Calculated properties

At the HSE06 level, Li on Al's site next to Ti on Al's site in wurtzite AlN (P63mc) (charge -2, spin 1/2, about Cs symmetry, nucleus: Al with 4 N at 1.86 to 1.92 Å, 3.26 Å from the atom with the most spin, mean of 2 alike) (remark: the isotropic part lacks core polarization) shows a ²⁷Al principal hyperfine constant A_ii (smallest in magnitude) of 9.19 MHz, an intermediate-magnitude principal value of the ²⁷Al hyperfine tensor of 10.1 MHz and a principal ²⁷Al hyperfine coupling of largest magnitude of 12.3 MHz.
At the HSE06 level, the aluminum–aluminum complex (Al_Si–Al_Si) in ZrSiO4 (zirconium orthosilicate) (I41/amd, No. 141) (charge -1, spin 1/2, about Cs symmetry, nucleus: Al with 4 O at 1.73 Å, part of the defect, 3.3 Å from the atom with the most spin) (remark: this charge is never the stable one; the isotropic part lacks core polarization) shows a ²⁷Al principal hyperfine constant A_ii (smallest in magnitude) of -1.84 MHz, an intermediate-magnitude principal value of the ²⁷Al hyperfine tensor of -2.90 MHz and a principal ²⁷Al hyperfine coupling of largest magnitude of -3.28 MHz.